Simulation summary

| Crystal | Space group | Case | Functional | Result |
|---|---|---|---|---|
| PdTeBr₂ | P1̄ | - | r²SCAN+rVV10 | net spin moment 0.00 μB per atom |
| barium hafnium titanium oxide (Ba₂HfTiO₆) | Fm3̄m | - | Meep, on r²SCAN with the gap of HSE06 | polarization extinction ratio (PER) of the wire grid at 193 nm 9.8 dB; wire-grid polarizer transmittance at 193 nm 55 % |
| scandium aluminum oxide (Sc₃AlO₆) | R3̄ | - | r2SCAN | lattice contribution to the thermal conductivity along a at 300 K (Boltzmann transport, r2SCAN functional) 17.97 W/m·K; κ_lat,b (300 K, BTE, r2SCAN) 17.97 W/m·K; κph ∥ c (300 K, BTE, r2SCAN) 15.67 W/m·K; phonon mean free path at 50% cumulative lattice thermal conductivity at 300 K (BTE, r2SCAN) 59.9 nm; average LTC at 300 K excluding isotope scattering, from r2SCAN Boltzmann transport calculations 17.21 W/m·K; four-phonon scattering fraction for heat-carrying modes at 300 K from the Boltzmann transport equation with r2SCAN 2.2 % |
| intermetallic CaSmGa₄ | F4̄3m | - | r2SCAN | density 6.44 g/cm³; energy above the lowest-energy combination of other phases 158 meV atom⁻¹; DOS at the Fermi level 0.49 per eV per atom |
| LiIn₃Sb₂Te₂ | P4̄m2 | - | r²SCAN+rVV10 with the gap of HSE06, with independent particles | film k at 193 nm 2.09; film refractive index at 193 nm 1.31 |
| RuCu2Ga7 | P4/mnc | - | r2SCAN | modulus of rigidity (G) 59 GPa; E 151 GPa |
| Zr15VO32 | P1 | - | r²SCAN+U | E_f -3.74 eV/atom |
| magnesium vanadium oxide (Mg₃V₂O₈) | Cmce | - | r2SCAN | lattice contribution to the thermal conductivity along a at 300 K (Boltzmann transport, r2SCAN functional) 9.27 W/m·K; κ_lat,b (300 K, BTE, r2SCAN) 8.65 W/m·K; κph ∥ c (300 K, BTE, r2SCAN) 10.59 W/m·K; phonon mean free path at 50% cumulative lattice thermal conductivity at 300 K (BTE, r2SCAN) 50.9 nm; average LTC at 300 K excluding isotope scattering, from r2SCAN Boltzmann transport calculations 9.55 W/m·K; four-phonon scattering fraction for heat-carrying modes at 300 K from the Boltzmann transport equation with r2SCAN 3.4 % |
| rubidium calcium arsenide (RbCaAs) | P4/nmm | - | derived from AMSET without the carriers' screening of phonons (r²SCAN's bands fitted to HSE06's, with spin-orbit coupling), and from the phonons' Boltzmann equation (r²SCAN+rVV10) | p-type zT_max at 900 K with κ_lat extrapolated from 300 K 0.262 |
| intermetallic BaIn₂Al₂ (103) | I4/mmm | - | r2SCAN | surface formation energy 0.65 J/m^2 |
| Sr₃GeO₅ | I4/mcm | - | r²SCAN0 | computed electronic band gap 5.70 eV |
| sodium titanium fluoride (Na₃TiF₆) | P2₁/c | - | r²SCAN+U | K0 50 GPa |
| GaAl3P4 | P-43m | (100) surface | r2SCAN | surface formation energy 1.36 J/m^2 |
| Y5Au2 | C2/c | (111) surface | r2SCAN | surface formation energy 1.17 J/m^2 |
| AgIn₃Sb₂Se₂ | P4̄m2 | - | r²SCAN+rVV10 | net spin moment 0.00 μB per atom |
| beryllium phosphide (BeP₂) | C2/c | - | phonons at Γ and the response to a field (r²SCAN) | static dielectric constant εs (AMSET input) 9.3; effective PO phonon energy ħω_PO 71 meV |